{"formula": "low-density non-crystalline InGaZnO4 (mass density 5.53 g/cm³)", "case": "O atom (bonded to 1 In, 1 Ga and 1 Zn; to 1 In, 1 Ga and 2 Zn without the defect; 2.65 Å from the defect) at interstitial H (charge +1; as a hydroxyl; nearest metals Zn at 2.5 Å, In at 2.6 Å, Zn at 2.6 Å, Ga at 2.7 Å and Zn at 2.9 Å)", "xc": "r²SCAN", "remark": "such values missed their lab check; a learned potential made the glass; the structure isn't a minimum in HSE06; includes a lasting rearrangement of the glass", "¹⁷O quadrupolar coupling constant C_Q [MHz]": 5.36, "quadrupolar asymmetry": 0.48}